Simulation summary

| Compound | Symmetry | System | Functional | Remark | Result | observed |
|---|---|---|---|---|---|---|
| tantalum niobium carbide (Ta3Nb2C5) | Immm | - | DFT (PBEsol) | - | average DOS within approximately ±0.4 eV of the Fermi level 0.339 states/eV per atom | - |
| Ca-Pt-Cu-Ga compound Ca2Pt3CuGa4 | P-4m2 | Au-on-Cu substitution, 1 in every 4 substituted | r²SCAN+D3(BJ)-ATM | - | substitution energy -0.53 eV | - |
| α-Cr(311) | - | 3.8 Å thick layer | HLE17 | doubtful: the run may have ended in a false, metastable or unconverged electronic or spin state | work function Φ 3.88 eV | Cr (α, bcc, Im-3m): work function 4.5 eV |
| Zr2RhAu6 | C2/m | (010) surface, 7.7 Å film | r2SCAN meta-GGA | - | surface energy 1.56 J m⁻² | - |
| Mg2Sn2PAs3 | C2 | Pb-on-Sn substitution, 1 in every 8 substituted | HLE17 | - | computed largest energy gap near the Fermi level 0.801 eV; computed HOMO-LUMO gap 0.801 eV | - |
| Cd3S2Te(11-20) | P3m1 | 8.5 Å thick layer | vdW-DF-cx | doubtful: it includes the strain energy of another functional's geometry | surface energy 0.40 J m⁻² | - |
| Ca-Au-In-Al compound Ca2Au3InAl4 | P-4m2 | neutral antisite In on the Au sublattice (4-fold site), 30-atom cell, chemical potentials of the pure elements | DFT (PBEsol) | - | energy of formation 0.78 eV | - |
| SrSiAs2O8 | - | thin film exposing the (100) face, thickness: approx. 12 Å, indexing: ordered cell | HISS | - | computed bandgap 0.21 eV | - |
| Nb3VN4 | P3m1 | (11-20) surface, 4.7 Å film | HSE06 hybrid DFT | doubtful: it includes the strain energy of another functional's geometry | surface energy 1.22 J m⁻² | - |
| Y2CuGeBi | P63/mmc | Ta-on-Y substitution, 1 in every 12 substituted | r2SCAN meta-GGA | - | average DOS within approximately ±0.4 eV of the Fermi level 0.316 states/eV per atom | - |
| La3Cu4P4O2(101) | I4/mmm | 3.9 Å thick layer | DFT (PBEsol) | - | surface energy 1.09 J m⁻² | - |
| titanium zinc germanide (Ti4ZnGe7) | I-4m2 | Si-on-Ge substitution (site 3 of 5), x_Si = 3.57% | r2SCAN meta-GGA | - | lattice parameter a 3.652 Å; lattice parameter c 28.47 Å; average distance from the dopant site to its 8 nearest neighbors 2.639 Å; change in average atomic volume -0.354 % | - |